DFT results

formula; symmetry; theory; remark; result
CaZnOSe; P6₃mc; r²SCAN; signs depend on the cell's orientation; "Pockels coefficient (r33) 2.91 pm/V; Pockels coefficient (r51) 0.97 pm/V; Pockels coefficient (r13) 0.86 pm/V"
ordered GaAs₀.₇₅P₀.₂₅; P-43m; r²SCAN; signs depend on the cell's orientation; Pockels coefficient (r41) 1.99 pm/V
ordered Ge₀.₁₂₅Si₀.₈₇₅O₂; P3₁21; r²SCAN; signs depend on the cell's orientation; "Pockels coefficient (r11) -0.38 pm/V; Pockels coefficient (r41) -0.11 pm/V"
RbSb(SO₄)F₂; Pna2₁; r²SCAN; signs depend on the cell's orientation; "Pockels coefficient (r42) 3.45 pm/V; Pockels coefficient (r33) 2.12 pm/V; Pockels coefficient (r23) 1.15 pm/V; Pockels coefficient (r51) 1.00 pm/V; Pockels coefficient (r13) 0.00 pm/V"
Hf₃SnO₈; P2; r²SCAN; signs depend on the cell's orientation; "Pockels coefficient (r22) 1.49 pm/V; Pockels coefficient (r63) -0.65 pm/V; Pockels coefficient (r43) 0.44 pm/V; Pockels coefficient (r32) 0.38 pm/V; Pockels coefficient (r12) -0.34 pm/V; Pockels coefficient (r61) 0.20 pm/V"
BaAl₂O(BO₃)₂; R32; r²SCAN; signs depend on the cell's orientation; "Pockels coefficient (r11) 1.13 pm/V; Pockels coefficient (r41) -0.53 pm/V"
Sr2Ga2SiO7; P21; r²SCAN; signs depend on the cell's orientation; "Pockels coefficient (r43) 0.07 pm/V; Pockels coefficient (r12) -0.06 pm/V"
YBi₃V₄O₁₆; C222; r²SCAN; signs depend on the cell's orientation; "Pockels coefficient (r41) -2.03 pm/V; Pockels coefficient (r63) -0.36 pm/V; Pockels coefficient (r52) -0.15 pm/V"